Calculations on the (1 0 0) face of Ba4Sr3O2(O2)5 [C2/c] with DFT-r2SCAN yield an E_vac − E_VBM (semilocal DFT) of 1.93 eV and an electron affinity E_ea calculated with a semilocal XC functional of -0.77 eV. With DFT-r2SCAN, we obtain for Ag12Cu4TeBr15 [I-43m] a volume of 28 Å^3/atom. With DFT-r2SCAN, we obtain for KBa2ReO6 [P21/c] a total magnetic moment per atom of 0.0 μB per atom. Calculations on Zr2Cd3 [I4/mmm] with DFT-r2SCAN yield an elastic shear modulus of 44 GPa and an elastic modulus of 113 GPa. With r2SCAN+rVV10, we obtain for CsLiAl4Sb2Te4 [I-4m2] a total magnetic moment per atom of 0.0 μB per atom. With DFT-r2SCAN, we obtain for LaMgSi [Pnma] a bulk modulus of 59 GPa. With a search for hops corrected in HSE06 (with a learned potential, which alone relaxed some or all structures), we obtain for Sr2ScAsO6 [Fm-3m] (ion: H, by: interstitial, directions: 3) a HSE06 hydrogen interstitial migration energy for three-dimensional diffusion of 0.48 eV. Calculations on the (0 0 1) face of NaLiZnGeO4 [I-4] with r2SCAN+rVV10 yield a specific surface energy of 1.1 J/m2. Calculations on CuZnAsO4 [R3] with DFT-HSE06 yield a total magnetic moment per atom of 0.0 μB per atom. With r2SCAN+rVV10, we obtain for a neutral tellurium vacancy in Sr3Ca4Cd4Sb4Te5 [R-3m] a change in total cell magnetization due to one vacancy of 0.00 μB. Calculations on CuZnTeI [R3m] with r2SCAN+rVV10 yield a bulk modulus of 47 GPa. With DFT-HSE06, we obtain for Na2ZnTiSe4 [I-42m] a calculated smallest direct gap of 2.46 eV. Calculations on the (1 1 1) face of K4Cu2Te2S [Pbcn] with DFT-r2SCAN yield a specific surface energy of 0.2 J/m2. With DFT-r2SCAN, we obtain for TaMnFeSi [F-43m] a calculated density of 10.92 g/cm^3, an energy relative to the most stable decomposition products of 126 meV per atom and a cohesive energy of 5.44 eV/atom. Calculations on Ba15PbCu8W8O48 [Pm] with r2SCAN+U yield a total magnetic moment per atom of 0.0 μB per atom. With DFT-r2SCAN, we obtain for the (10-10) surface of AgF [P63/mmc] a specific surface energy of 0.5 J/m2. With DFT-HSE06, we obtain for In2WO4 [C2] a calculated smallest direct gap of 2.90 eV. Calculations on the (1 0 -3) face of CuAl3PN5 [P21] with DFT-r2SCAN yield a specific surface energy of 2.0 J/m2. With r2SCAN, against HSE06's band edges, we obtain for N on O's site in Ag2Au3Sc5O10 [C2/m] a depth of the impurity acceptor level above the top of the valence band of 0.65 eV and a depth of the defect's deepest level from the nearer band edge of 0.65 eV. Calculations on thulium formate [R3m] with r2SCAN+rVV10 yield a calculated density of 4.31 g/cm^3 and an energy relative to the most stable decomposition products of 120 meV per atom. With r2SCAN+rVV10, we obtain for cubic pyrochlore Cd2Re2O7 a bulk modulus of 183 GPa. Calculations on Pt3Ga2Si4 [P-3m1] with DFT-r2SCAN yield a volume of 16 Å^3/atom. Calculations on Mo26Sb [Im-3m] with DFT (LDA) yield a calculated density of 10.59 g/cm^3, an energy relative to the most stable decomposition products of 19 meV per atom and a total density of states (TDOS) at E_F of 0.59 per eV per atom. Calculations on the (1 0 -4) face of Ti3BO [P21/c] with DFT-r2SCAN yield a specific surface energy of 2.5 J/m2.